Calculated properties

## Ca2AlF8 (space group C2/m)
r²SCAN results
formation energy from the elements: -3.67 eV/atom

## MgRhGa2 (space group Cmcm)
r²SCAN results
D(E_F): 0.34 per eV per atom

## NbGe (space group P213)
r²SCAN results
shortest Nb–Ge bond length: 2.60 Å

## CuZnP4O12 (space group C2/c)
r2SCAN+U results
energy above the convex hull: 7 meV atom⁻¹
crystal density: 3.50 g/cc